{"formula": "alpha-As2Te3", "sg": "C2/m", "case": "C interstitial defect", "xc": "DD-RSH-CAM", "C–As nearest-neighbour bond length for charge +4 [Å]": 1.95, "C–As nearest-neighbour bond length for charge +2 [Å]": 1.92, "C–As nearest-neighbour bond length for charge +1 [Å]": 1.90, "C–As nearest-neighbour bond length for charge 0 [Å]": 2.05}
{"formula": "CuAu-ordered GaAlAs2", "sg": "P-4m2", "case": "C on Ga's site, an ordered alloy", "xc": "r2SCAN meta-GGA", "C–As nearest-neighbour bond length for charge +1 [Å]": 2.10, "C off-site displacement, q = +1 [Å]": 0.01, "C–As nearest-neighbour bond length for charge 0 [Å]": 2.13, "C off-site displacement, q = 0 [Å]": 0.01, "C–As nearest-neighbour bond length for charge -1 [Å]": 2.02, "C off-site displacement, q = -1 [Å]": 1.19}